Simulation summary

Within transition-state theory on rev-vdW-DF2//r²SCAN+rVV10 (no better than guessing on published processes), the initial uptake of (2,4-dimethylpentadienyl)(ethylcyclopentadienyl)ruthenium after the inhibitor (dimethylamino)trimethylsilane (100 Pa; a full layer wherever it stays) on bare ruthenium(0001) versus amorphous SiO₂, OH coverage 4.1 nm⁻² (P_prec = 10 Pa) (remark: this method missed its lab check on sticking probabilities; first steps on ideal surfaces, not a film's selectivity; one patch of a glass that a learned potential made; the slab has a lower form; this approach missed its lab check on selectivity; uptake on Ru(0001) may be too high; uptake on SiO2 is rough) is found to have a log10 of the Ru(0001)/SiO₂ uptake rate ratio at 150 °C of 22.3 and a log10 of the Ru(0001)/SiO₂ uptake rate ratio at 250 °C of 18.2.